| Crystal | System | Method | Remark | O K-edge absorption onset shift relative to the same atom without the defect [eV] | ΔE_centroid (O K-edge XAS, relative to the same atom without the defect) [eV] |
|---|---|---|---|---|---|
| amorphous InGaZnO4 (a-InGaZnO4) | O atom (neighbours Zn at 1.92 Å (which has 4 O), In at 2.08 Å (5 O), In at 2.08 Å (5 O); 3.91 Å from the defect) at an O vacancy (charge 0; the missing O was bonded to 2 In and 2 Zn; nearest metals In at 1.4 Å, Zn at 1.8 Å, In at 2.4 Å, Zn at 2.8 Å and In at 3.8 Å) | LAK with a full core hole on r2SCAN geometries | such values missed their lab check; a learned potential made the glass | -0.63 | -0.29 |